First-principles data

r2SCAN on r2SCAN+rVV10 geometries predicts that a surface Mo atom (bonded to 10 Mo, and to Cl and Si of the adsorbate; 0.1 Å above the adsorbate-free surface's top heavy atom; one of 5 alike) beside reacted Si2Cl6 (split into 2 × ClSi (on Mo) and 4 × Cl (on Mo)) on bare Mo(110) (coverage 0.89 per nm²) (remark: other products may be lower) has a ground-state QTAIM charge of Mo of 0.27 e, a QTAIM charge of Mo in the presence of the core hole, including the hole's charge of -0.18 e and a CLS_max − CLS_min for Mo 3d5/2 over like atoms (initial state) of 0.13 eV.